First-principles data

Task: estimate the DFT-PBE result for a (110) slab of WGeSi (No. 107) (7.0 Å thin film).
Answer: average nearest-neighbor distance 2.554 angstrom, slab thickness between the outermost nuclei 5.114 angstrom and separation of the closest pair of atoms 2.500 angstrom

Q: What does HSE06@PBE give for the (11-20) surface of MgZnTe2 (R3m) (8.8 Å film)?
A: The computed energy band gap is 2.9 eV.

Q: What does EAM (force field) give for TiMo2WFe8 (No. 156)?
A: The single-crystal elastic constant C44 is 77.32 GPa, the ω_max(Γ) of the simulation cell is 426.3 cm⁻¹ and the mixing enthalpy with respect to P3m1 TiMo3Fe8 and P3m1 TiW3Fe8 is 12.72 meV per atom.

Q: What does DFT-PBEsol give for aluminum at the zinc position in ZnN2O6 (No. 205) (substitution level 1/4)?
A: The unit-cell edge length a is 7.399 angstrom, the average bond length at the dopant site (6 nearest neighbors) is 1.904 angstrom and the relative change in volume per atom is -3.968 %.

Q: What does DFT-PBEsol give for ordered TiTa0.5Nb0.5C2 (No. 8)?
A: The volume is 10 Å3/atom.

As measured, Fe2B (I4/mcm) has a formation enthalpy of -71.2 kJ/mol (tetragonal).
Task: estimate the DFT-PBEsol result for tetragonal iron hemiboride.
Answer: ΔHf -0.4 eV atom⁻¹

Q: What does PBE+D3(BJ) give for arsenic at the sulfur position in ordered W0.5Mo0.5SSe (No. 187) (+1.5% biaxial strain in the (0001) plane (indexed on the ordered cell), 25% As doping) (remark: doubtful)?
A: The total spin magnetic moment of the cell is 0.145 μB and the largest local magnetic moment (spin contribution) is 0.097 μB.

Task: estimate the DFT (LDA) result for a neutral germanium monovacancy (site 4 of 4) in ordered Sn0.125Si0.375Ge0.5 (No. 160) (supercell size: 32 atoms, reference: pure elements) (remark: doubtful: it includes the strain energy of another functional's geometry).
Answer: E_form 1.9 eV

Task: estimate the DFT-PBE result for a (100) slab of PdNiGeSi (No. 31) (10.1 Å thin film).
Answer: workfunction 4.6 eV

Q: What does DFT-PBEsol give for a neutral oxygen interstitial defect in In5Sn (No. 155) (+2% biaxial strain in the (0001) plane, 24-atom supercell)?
A: The density of states N(E) averaged over approximately EF ± 0.4 eV is 0.478 states/eV per atom.

Q: What does DFT-PBEsol give for a (010) slab of ordered In0.75Ga0.25N (No. 8) (3.4 Å thin film)?
A: The surface energy γ is 1.2 J m-2.

Task: estimate the DFT (LDA) result for a (11-20) slab of ordered Ga0.5Al0.5As0.5Sb0.5 (No. 156) (8.5 Å thin film) (remark: doubtful: it includes the strain energy of another functional's geometry).
Answer: surface energy γ 0.6 J m-2

Q: What does GFN1-xTB (tight binding) give for a neutral niobium monovacancy in NbMoSe4 (No. 187) (periodic cell with 24 atoms)?
A: The density of states N(E) averaged over approximately EF ± 0.4 eV is 0.632 states/eV per atom.

Task: estimate the PBE+D3(BJ) result for a two-dimensional structure of ordered InSe0.75S0.25 (No. 12) (2 ML).
Answer: CBM effective mass 0.18 mₑ

Q: What does PBE+D4 give for InGaSSe (R3m)?
A: The CBM effective mass is 0.13 mₑ.

Task: estimate the DFT-PBE result for a (100) slab of MoPtNi (No. 44) (5.4 Å thin film) (remark: doubtful: it includes the strain energy of another functional's geometry).
Answer: surface energy γ 2.5 J m-2

Q: What does DFT-PBE give for a neutral Si vacancy (site 1 of 2) in HfSnSi2O8 (I-4m2) (36-atom cell)?
A: The average outward movement of the atoms coordinating the defect site is 0.057 angstrom and the largest displacement of a host atom is 0.080 angstrom.

Q: What does DFT-HSE06 give for a two-dimensional structure of diarsenic trisulfide?
A: The E_vac − E_VBM is 6.3 eV.

Task: estimate the DFT-r2SCAN result for the (10-10) surface of NbMnGe (P-62m) (11.0 Å film) (remark: doubtful: it includes the strain energy of another functional's geometry).
Answer: surface energy γ 2.2 J m-2

Q: What does DFT-r2SCAN give for a neutral oxygen monovacancy (site 2 of 4) in YScSi2O7 (No. 5) (periodic cell with 33 atoms)?
A: The largest displacement of a host atom is 0.193 angstrom.

Task: estimate the rSCAN result for ordered Hf0.8Zr0.2N (No. 71).
Answer: density of states N(E) averaged over approximately EF ± 0.4 eV 0.288 states/eV per atom

When Sn (I41/amd) is measured, the mean surface energy is 0.685 J/m² (at the melting point).
Q: What does DFT-PBEsol give for a (110) slab of white tin (elemental tin) (6.2 Å thin film)?
A: The surface energy γ is 0.7 J m-2.

Q: What does DFT-PBE give for ordered Cd0.25Hg0.25Zn0.5S (No. 8) (remark: doubtful: it includes the strain energy of another functional's geometry)?
A: The ΔHf is -0.6 eV atom⁻¹.

Q: What does DFT-r2SCAN give for a (110) slab of tetragonal AGS (14.0 Å thin film)?
A: The electron affinity (EA) is 4.2 eV.